Calculated properties

[PET-OMat-S+D3(BJ) (machine-learned potential)] BiNbS₂Se₂ (Pm): mean atomic volume = 24.5 Å3/atom
[r2SCAN+rVV10] ordered Sb₂Te₁.₂₅S₁.₇₅ (Pm) (remark: doubtful: it includes the strain energy of another functional's geometry): ΔEf = -0.22 eV atom⁻¹
[PBEsol] barium manganese arsenide (BaMn₂As₂) (I4/mmm), neutral V(As) center, 25-atom cell, from the pure elements: E_form = 3.38 eV
[optB86b-vdW] SnO (Pmn21), sheet, 2 layers: ionization potential = 5.31 eV; vs lab value: SnO (P4/nmm): ionisation energy = 4.65 eV (film, p-type, measured in air, photoelectron spectroscopy in air)
[LDA] θ-alumina, (001) facet, 5.4 Å film: surface formation energy = 1.34 J m⁻²; vs lab value: Al2O3 (phase not stated): mean surface energy = 0.905 J/m² (face)
[PBEsol] monoclinic InGaO₃ (C2/m): D_calc = 6.236 g/cm³, average distance from each atom to its closest neighbor = 1.903 angstrom, a = 13.00 angstrom, lattice parameter b = 3.233 angstrom, lattice parameter c = 6.022 angstrom, lattice parameter β (conventional cell) = 101.8 °
[PBE] Si2GeSn (P3m1), (11-20) surface, 6.1 Å film, hydrogen-capped: conduction band minimum below the vacuum level = 2.88 eV
[r²SCAN] ScGaAlInO6 (R3), neutral Al-on-Sc antisite, 40-atom cell: mean outward displacement of first-shell atoms from the defect site = -0.127 angstrom, maximum host-atom displacement Δr_max = 0.180 angstrom
[LDA] silver aluminum telluride (AgAlTe₂) (R3̄m), neutral Ag(Al) center, 52-atom cell, from the pure elements (remark: doubtful: it includes the strain energy of another functional's geometry): E_form = 0.84 eV
[PBE+D3(BJ)] SiV2MoO10 (P-4): a = 6.286 angstrom, lattice parameter c = 4.440 angstrom, D_calc = 3.653 g/cm³, average distance from each atom to its closest neighbor = 1.679 angstrom, average layer-to-layer distance = 4.440 angstrom
[mBJ] GaAlO3 (R32): electron effective mass m* = 0.39 m0
[PBE] SnSiGeO₆ (P1): calculated maximum bandgap in the neighbourhood of the Fermi energy = 2.890 eV, calculated electronic gap between occupied and empty levels = 2.890 eV
[LDA] ordered Ge₀.₅SiSn₀.₅C (P3m1): DOS within ~0.4 eV of EF = 0.109 states/eV per atom
[LDA] LiNbO3-type lithium tantalate, (112̄0) facet, 10.2 Å film: conduction band minimum below the vacuum level = 3.81 eV
[PBEsol] zirconium germanate (ZrGeO₄) (C2/m), (100) facet, 16.9 Å film: surface formation energy = 0.62 J m⁻²
[PBE] Co2Pd, (001) film, about 12 Å thick ({110} on the underlying cubic axes), with Mn for the outermost Co: calculated band gap = 0.00 eV
[PBE] Sc4InN5 (I4/mmm), (110) surface, 6.8 Å film: conduction band minimum below the vacuum level = 2.80 eV
[MACE-MPA-0+D3(BJ) (machine-learned potential)] MgZnO2 (R-3m), (11-20) surface, 6.1 Å film: surface formation energy = 2.14 J m⁻²
[LAK] ordered Mg₀.₂₅Cd₀.₂₅Zn₀.₅S (Amm2), neutral V(Cd) center, 32-atom cell (remark: doubtful: the moment doesn't fit the electron count, so bands are partly filled on this k-mesh): total spin moment ms of the cell = 1.333 μB, maximum spin magnetic moment on a single atom = 0.246 μB
[revPBE] rutile TiO2 (P42/mnm), N substituting for O, under -1.2% of biaxial strain in the (001) plane, 1 in 16: substitutional energy = 4.69 eV
[PBE] ordered Si₀.₆₂₅Ge₀.₃₇₅ (P4̄3m) (remark: doubtful): ΔE_mix vs. Fd3̄m Ge and Fd3̄m Si = 20.05 meV per atom
[PBEsol] CaMg2Bi2 (P-3m1), (0001) surface, 22.8 Å film: ionization potential = 3.76 eV
[PBEsol] anatase hafnium oxide, neutral V(Hf) center, 30-atom cell: total spin moment ms of the cell = 4 μB, maximum spin magnetic moment on a single atom = 0.604 μB
[MACE-MPA-0 (machine-learned potential)] Al5InP4As2 (Cm): shear modulus (VRH average) = 38.64 GPa, Hill Young's modulus EH = 101.0 GPa, maximum phonon frequency at Γ (simulation cell) = 410.4 cm-1, mixing energy relative to In₃P₂As and Al₃P₂As in the Cm structure = 23.42 meV per atom